Crystal	Symmetry	Theory	Shear modulus [GPa]	Young's modulus [GPa]
Ta2FeMg2O8	C2/c, No. 15	r²SCAN+U	65	171
KMn2P3O12	P213, No. 198	r²SCAN+U	75	183
L12 Pb3La	Pm-3m, No. 221	r²SCAN	18	48
Cu3SrO4	Cmmm, No. 65	r²SCAN+U	46	120
RuPdF6	R-3, No. 148	r²SCAN	21	54
Co10Fe2K3As36	P-3, No. 147	GGA-PBEsol	94	225
Hg3Ir3Sc4	P4/mmm, No. 123	r²SCAN	26	71
ordered W0.5Mo0.5Si2	P4/mmm, No. 123	r²SCAN	203	469
Pt4Cu2ZnAl	P4/mmm	r²SCAN	71	192
Cs2Ti6O6N3	P21/c	r²SCAN	40	110
ordered Hg0.25Zn0.75Te	P-43m, No. 215	r²SCAN+rVV10	21	55
Hf4La3CsSb2Te2O24	P-3, No. 147	r²SCAN	38	100
orthorhombic BeSiN2	-	r²SCAN	187	444
Al3Au2Ge	Pn-3m, No. 224	r²SCAN	37	99
LiOH·H2O	Pm, No. 6	r²SCAN+D4	17	46
Na2Ho3Ir4Sn4Si6	P4/mbm	GGA-PBEsol	32	87